Crystal & Space group & Theory & Result \\
\hline
HfMoS4 & #160 & r2SCAN+rVV10 & electronic density of states near the Fermi level (within about 0.2 eV) 0.202 states/eV per atom \\
TiZrB2 & #38 & vdW-DF-cx & electronic density of states near the Fermi level (within about 0.2 eV) 0.703 states/eV per atom; mean Fermi velocity ⟨vF⟩ 3.138 10⁵ m/s \\